First-principles data

(10-10) surface of ruthenium, initially bare, with 1.1 oxygen atoms added per square nanometer, recoil ejection of O from the surface, PKA: outermost O with 3 O–Ru bonds to the surface, direction: outward normal, cell: 0.92 nm², temperature: 0 K
functional: PBEsol on r²SCAN geometries
remark: the same calculation in r2SCAN missed its lab check on differences between elements' cohesive energies
frozen-atom removal energy (to take neutral O far away with every atom frozen): 6.43 eV

a Ge dangling bond (backed by two Si and one Ge) near the interface of SiO2 on relaxed Si0.5Ge0.5(001), 0.5 Å into the Si0.5Ge0.5 from interface 2, total charge 0, reaction: Ge-H → bare Ge + H on a nearby anion
functional: HSE06 + transition-state theory with a kT/h prefactor
remark: one path at one site in one model; this method missed its lab check
log10 of the zero-point-corrected forward rate per second (at 125 °C): -10.9
log10 of the zero-point-corrected forward rate per second (at 400 °C): -1.0